## HfSn7B4N4 in Cm
r2SCAN results
remark: doubtful: it includes the strain energy of another functional's geometry
formation energy referenced to the Cmcm phases of Hf2BN and Sn2BN: -40.55 meV per atom